Calculated properties

With PBE+D3(BJ), we obtain for a sheet of PdNb2O3S3 [Cm] (thickness 1 layer) a density of states within about 0.2 eV of the Fermi level of 0.133 states/eV per atom.